Formula & Space group & Theory & Heat of formation [eV atom⁻¹] & observed \\
\hline
MnAsO$_4$ & Cmmm & r²SCAN+U & -1.67 & - \\
KPdPuSe$_3$ & Cmcm & r²SCAN+rVV10 & -1.28 & - \\
Sr$_2$YPd$_4$Ge$_3$ & P$\bar{4}$m2 & r2SCAN & -0.78 & - \\
LaCuO$_3$ & Pbcm & r2SCAN & -2.24 & - \\
C$_{14}$H$_{19}$NO$_2$ & P2$_1$ & r²SCAN+rVV10 & -0.19 & - \\
C$_2$H$_7$N$_4$NaO$_2$ & Pnma & r²SCAN+rVV10 & -0.51 & - \\
LaAu$_4$Cd$_2$ & I4/mmm & r2SCAN & -0.59 & - \\
Mg$_9$In$_2$Al & P4/mmm & r2SCAN & -0.07 & - \\
YWO4Br & C2/m & r2SCAN & -2.74 & - \\
BaAu$_2$SnBi & I$\bar{4}$m2 & r²SCAN+rVV10 & -0.56 & - \\
ScTiNi4Ga2 & P-6m2 & r2SCAN & -0.54 & - \\
C$_{10}$H$_{11}$Br$_2$CuNO$_5$S & P$\bar{1}$ & r²SCAN+rVV10 & -0.33 & - \\
La2Zn3In & Fmmm & r2SCAN & -0.46 & - \\
(N$_2$H$_5$)(N$_5$) & P2$_1$/c & r²SCAN+rVV10 & 0.06 & - \\
Zr$_7$As$_4$ & C2/m & r2SCAN & -1.13 & - \\
Au$_5$Zn$_4$ & P6$_3$/mcm & r2SCAN & -0.19 & - \\
Re2SCl12 & P21/m & r²SCAN+rVV10 & -0.75 & - \\
WPt$_6$Cu & P4/mmm & r2SCAN & -0.24 & - \\
NiRhZn$_2$ & P4/mmm & r2SCAN & -0.37 & - \\
CaC2-type BaC$_2$ & - & r2SCAN & -0.09 & formation enthalpy -17.7 kcal/mol (298 K) \\
K$_2$As$_3$ & Fmmm & r²SCAN+rVV10 & -0.53 & - \\
BaSr$_6$Mg$_6$ & Immm & r2SCAN & 0.01 & - \\
VMnNi$_{14}$ & P4/mmm & r2SCAN & -0.07 & - \\
C$_{17}$H$_{14}$AgClN$_2$O$_5$ & P2$_1$/m & r²SCAN+rVV10 & 0.02 & - \\